First-principles data

compound & space group & case & functional & calculated Eg [eV] \\
\hline
Y5CuGa4 & P4/mmm & (101) face, film thickness 10.2 Å & HSE & 0.00 \\
Ba2HgPSb & P21/m & (010) surface, 11.7 Å film & r²SCAN+SOC & 0.73 \\
In2Au2Sn & P-3m1 & - & HSE & 0.00 \\
PdAuSb2 & P-3m1 & (10-10) face, film thickness 7.4 Å & LDA+SOC & 0.00 \\